First-principles data

According to PBE, triclinic ZrHf2TiO8 (P-1) has a ΔE_mix vs. C2/m ZrTi3O8 and C2/m ZrHf3O8 of 12.16 meV/atom.